Simulation summary

lead nickel tin sulfide (PbNi3SnS2) (R-3m), ε_biax = +1.2% in the (0001) plane by RPBE -> volume 18.5 Å³ per atom
ZrSiC2 (P3m1) by PBEsol -> hole mass (harmonic mean over directions) 0.942 m_e
MgMn4S6 (R-3) by WC -> net magnetic moment 0.15 μB per atom
ordered SnS1.5Se0.5 (Cm), ε_biax = +1.5% in the (100) plane by PBE+D3(BJ) -> lattice constant a 13.26 Å, lattice constant b 3.772 Å, lattice constant c 6.518 Å, density 4.819 g/cm³, mean distance to the nearest neighbour 2.621 Å, shortest distance from Se to its first shell of neighbours 2.709 Å